First-principles data

## HfTaMn3Co5Sb5 in R3m
r²SCAN results
remark: the magnetic order is undecided
largest atomic moment: 3.81 μB
magnetisation: 0.45 T
size of the spin polarisation at Fermi level: 87 %
lead of parallel spins over the best other order: -0.1 meV per magnetic atom

## ordered CdTe0.5Se0.5 in P-4m2
r2SCAN+rVV10 results
bulk modulus: 48 GPa

## hexagonal GST124
HSE results
calculated least direct gap: 0.59 eV

## Si8H3Br3 in P63
r²SCAN results
density: 2.52 g/cm³
energy above competing phases: 75 meV/atom
cohesive energy: 3.64 eV/atom

## Ba2AuBi in Fm-3m, carriers: electrons
PBEsol, with HSE06's band energies results
electron mobility from full matrix elements, along the best axis: 580 cm²/(V s)
weighted electron mobility, the mobility times the density-of-states mass to the power 3/2: 440 cm²/(V s)
momentum relaxation time of electrons: 50 fs
size of the Seebeck coefficient with 10¹⁸ electrons per cm³, by that model: 460 μV/K
acoustic phonons' share of the electrons' resistance, to the nearest 5%: 5 %
electrons' density-of-states mass on HSE06's bands: 0.83 mₑ

## MgZn4O5 in I-4, bands: hse06, direction: fastest, kelvin: 600, field: 100, length: 50, alpha: 0.27
ensemble Monte Carlo (on r2SCAN's valleys corrected by HSE06, with an input set by hand) results
remark: with an input chosen by hand, still rising where the simulation ends
maximum drift velocity of electrons at 600 K: 2.30 10⁷ cm/s

## Al3VO7 in R3m
HSE results
calculated least direct gap: 4.96 eV

## SiTe2 in P21/c
r²SCAN results
net magnetic moment: 0.00 μB per atom

## Ti6MnFe14Si7 in R3
r²SCAN results
density: 7.01 g/cm³
energy above competing phases: 40 meV/atom
cohesive energy: 5.07 eV/atom
states at Fermi level: 0.28 per eV per atom

## Zr in R-3m
r2SCAN+D4 results
bulk modulus: 91 GPa
experiment: Zr (P63/mmc): bulk modulus = 91 GPa (polycrystal, crystal bar)

## CoNi3Be5 in P-31m
a learned potential, on a structure that the potential relaxed and DFT didn't results
volume by a learned potential, on a structure that it relaxed and DFT didn't: 8.63 Å³ per atom
formation energy by a learned potential, on a structure that it relaxed and DFT didn't: -0.394 eV per atom
energy above rivals by a learned potential, on a structure that it relaxed and DFT didn't: 15 meV per atom

## ZnIrSbSeS in Pca21
r2SCAN+rVV10 results
net magnetic moment: 0.00 μB per atom